Calculated properties

Formula  Symmetry  Functional  Volume [Å³/atom]
Zn$_2$PbAs$_2$  P$\bar{3}$m1, #164  DFT-r2SCAN  22